| compound | symmetry | method | calculated band gap [eV] |
|---|---|---|---|
| BaCa2Te3 | P-3m1 | HSE | 2.00 |
| KNaLa2TiVO8 | P4mm | HSE | 2.65 |